{"compound": "low-density amorphous InGaZnO₄ (5.24 g/cm³)", "system": "Zn atom (bonded to 4 O; 2.41 Å from the defect) at interstitial H (charge -1; as a hydroxyl; nearest metals Zn at 2.4 Å, Zn at 2.4 Å, Ga at 2.6 Å, In at 2.9 Å and In at 3.5 Å)", "method": "LAK on r2SCAN geometries", "remark": "such values missed their lab check; a learned potential made the glass; it may ionize in a larger cell; metals trap two of the electrons, and in HSE06 such forms are almost never as stable as charge +1", "quadrupole coupling C_Q of ⁶⁷Zn [MHz]": 34.6}